## Mg3Zn3S2Te4 (space group Cm), neutral S vacancy (next to 1 Mg and 3 Zn), 36-atom cell, from the pure elements
DFT-LDA results
remark: doubtful: it includes the strain energy of another functional's geometry
formation energy: 3.79 eV

## trigonal Mg₂BeCd₃Te₆ (space group P3m1), neutral Te vacancy (V_Te) (site 6 of 6), 48-atom host supercell, chemical potentials taken from the elemental phases
HSE06 hybrid DFT results
formation energy: 3.21 eV

## rhombohedral Zr₄O (space group R-3), neutral native O interstitial (Oᵢ), Zr-rich limit, 30-atom supercell
r2SCAN+SOC results
remark: doubtful: it includes the strain energy of another functional's geometry
formation energy: 0.36 eV

## tetragonal Zn₄S₃Te (space group P-4m2), neutral S vacancy (V_S) (site 2 of 2), 32-atom host supercell, chemical potentials taken from the elemental phases
MACE-MPA-0 (machine-learned potential) results
formation energy: 3.61 eV

## orthorhombic Mg₂RhIn₃ (space group Pmma), neutral Mg-on-Rh antisite (Mg_Rh), 24-atom host supercell, chemical potentials taken from the elemental phases
MACE-MPA-0 (machine-learned potential) results
formation energy: 1.79 eV

## Cs2BeO2 (space group C2/m), neutral H interstitial, 30-atom cell, from the pure elements
HSE06 hybrid DFT results
remark: doubtful: it includes the strain energy of another functional's geometry
formation energy: 1.45 eV

## Ti2RhPtCu2Al2 (space group P-4m2), neutral Cu vacancy (site 2 of 2), 32-atom cell, from the pure elements
r2SCAN meta-GGA results
formation energy: 0.44 eV

## cubic W₆IrCo (space group Pm-3), neutral Co-on-Ir antisite (Co_Ir), 32-atom host supercell, chemical potentials taken from the elemental phases
r2SCAN+rVV10 results
formation energy: 0.63 eV

## hexagonal W₂SeTe₃ (space group P-6m2), neutral Se-on-W antisite (Se_W) (site 3 of 3), 48-atom host supercell, chemical potentials taken from the elemental phases
DFT-LDA results
remark: doubtful: it includes the strain energy of another functional's geometry
formation energy: 1.97 eV

## monoclinic InGaAl₂N₄ (space group Pm), neutral N vacancy (V_N) (site 3 of 8), 32-atom host supercell, chemical potentials taken from the elemental phases
HSE06 hybrid DFT results
remark: doubtful: it includes the strain energy of another functional's geometry
formation energy: 4.70 eV

## VPt12Au3 (space group P4/mmm), neutral Au vacancy (site 2 of 2), 32-atom cell, from the pure elements
DFT (PBEsol) results
formation energy: 0.89 eV

## monoclinic TiSnTaS₆ (space group Cm), neutral S vacancy (V_S) (next to 1 Ta and 2 Ti), 27-atom host supercell, chemical potentials taken from the elemental phases
r2SCAN+D3(BJ) results
formation energy: 2.83 eV

## hexagonal Sc₈Te (space group P-62m), neutral Sc vacancy (V_Sc) (13-fold site), Te-rich limit, 27-atom supercell
r2SCAN meta-GGA results
formation energy: 2.15 eV

## Ga6NPAs4 (space group Cm), neutral Ga vacancy (site 4 of 6), 36-atom cell, from the pure elements
r2SCAN+rVV10 results
formation energy: 3.72 eV

## trigonal Ta₂CrC₃ (space group P-3m1), neutral Cr vacancy (V_Cr), 48-atom host supercell, chemical potentials taken from the elemental phases
r2SCAN meta-GGA results
formation energy: 3.88 eV

## monoclinic Cd₂Zn₃S₅ (space group Cm), neutral Cd vacancy (V_Cd) (site 1 of 2), 30-atom host supercell, chemical potentials taken from the elemental phases
DFT (PBEsol) results
remark: doubtful
formation energy: 3.84 eV

## hexagonal NaGeP (space group P6₃mc), neutral H interstitial defect (Hᵢ), 24-atom host supercell, chemical potentials taken from the elemental phases
revTPSS results
remark: doubtful: it includes the strain energy of another functional's geometry
formation energy: 0.87 eV

## cubic Ba₄Cu₃O₆Se (space group Im-3m), neutral O vacancy (V_O), 28-atom host supercell, chemical potentials taken from the elemental phases
HSE06 hybrid DFT results
remark: doubtful: it includes the strain energy of another functional's geometry
formation energy: 2.07 eV

## La2Pd4CuGa3 (space group P-4m2), neutral Pd vacancy (site 3 of 3), 30-atom cell, from the pure elements
HSE06 hybrid DFT results
remark: doubtful: it includes the strain energy of another functional's geometry
formation energy: 1.65 eV

## tetragonal Sr₂Ir₂InSi (space group P4mm), neutral Ir-on-In antisite (Ir_In), 24-atom host supercell, chemical potentials taken from the elemental phases
r2SCAN+SOC results
formation energy: 1.31 eV

## monoclinic Ta₃WS₇Se (space group Cm), neutral N interstitial defect (Nᵢ), 36-atom host supercell, chemical potentials taken from the elemental phases
r2SCAN meta-GGA results
remark: doubtful: it includes the strain energy of another functional's geometry
formation energy: 1.58 eV

## trigonal NbMo₃S₂Se₆ (space group P3m1), neutral Mo vacancy (V_Mo) (site 3 of 3), 36-atom host supercell, chemical potentials taken from the elemental phases
HSE06 hybrid DFT results
remark: doubtful: it includes the strain energy of another functional's geometry
formation energy: 6.34 eV

## CdHg3SeTe3 (space group Amm2), neutral Hg-on-Se antisite, 32-atom cell, from the pure elements
DFT (PBEsol) results
formation energy: 1.66 eV

## monoclinic Ti₅Co₆Ni (space group C2/m), neutral Co vacancy (V_Co) (next to 5 Co, 2 Ni and 6 Ti), 24-atom host supercell, chemical potentials taken from the elemental phases
r2SCAN+rVV10 results
remark: doubtful: it includes the strain energy of another functional's geometry
formation energy: 0.70 eV